Within DFT-LDA, aluminum replacing germanium (Al_Ge) (site 2 of 2) in monoclinic Ge2S3Sb4Te5 in No. 8 (substituted fraction x = 1/6) (remark: doubtful) is found to have a net μ_spin per cell of 0.000 μ_B and a largest on-site spin moment of 0.000 μ_B.

Within r²SCAN-L, a neutral S vacancy (site 2 of 3) in ZrS2 in C2/m (36-atom cell) (remark: doubtful: the moment doesn't fit the electron count, so bands are partly filled on this k-mesh) is found to have a net μ_spin per cell of 1 μ_B and a largest on-site spin moment of 0.193 μ_B.